When interstitial O near the SiO2/(001) Si interface compressed biaxially by 1.5% (0.1 Å into the Si from interface 1, bonded to 2 Si at charge 0, bonded to 2 Si at charge -2) is calculated with TASK (remark: one site in one model; its rebonding leaves an atom further out short of a bond; the same calculation in HSE06 missed its lab check), the effective correlation energy U_eff at charge state -1 is -2.78 eV.
When interstitial C near the interface between nitrided SiO2 and the (11-20) face of 4H-SiC (0.9 Å into the 4H-SiC from interface 2, bonded to 1 O at charge +2, bonded to 1 N + 3 Si at charge -2) is calculated with DFT (r2SCAN) (remark: one site in one model; the same calculation in HSE06 missed its lab check), the effective correlation energy U_eff at charge state 0 is 1.68 eV.